Simulation summary

We ran SCAN on TiMoS₂Te₂ (P3m1, #156) (remark: doubtful: the gap is so narrow that the bands may be crossed or inverted) and found that its calculated band gap is 0.03 eV.
We ran r2SCAN+D3(BJ) on C₄H₅N₂O₃P (P2₁/c, #14) (at 4 GPa) and found that its lattice constant a is 7.356 Å, its lattice constant b is 10.65 Å, its lattice constant c is 6.547 Å, its density is 2.073 g/cm³, its mean distance to the nearest neighbour is 1.188 Å and its shortest distance from N to its first shell of neighbours is 1.082 Å.
We ran DFT-HSE06 on ZrNbSi2P2 (P4mm) (remark: doubtful: it includes the strain energy of another functional's geometry) and found that its formation energy is -0.83 eV per atom.
We ran SevenNet-l3i5 (machine-learned potential) on BaIn₂B₂O₇ (Cmcm, #63) and found that its bulk modulus is 68 GPa.